First-principles data

formula	case	theory	remark	quadrupole coupling C_Q of ⁷¹Ga [MHz]
a-InGaZnO4 obtained at a quenching rate of 3 K ps⁻¹	Ga atom (bonded to 4 O at 1.81 to 1.89 Å), non-defective cell, melt-quench realization 2	r²SCAN with semicore states	such values missed their lab check; a learned potential made the glass	10.0